Computed values

TiVRuSi2 in Pmc21 | DFT-PBEsol (remark: doubtful: the cell and its end members may not have kept one structure) | enthalpy of mixing ΔH_mix from the P4/mbm end members Ti2RuSi2 and V2RuSi2: 9.253 meV/atom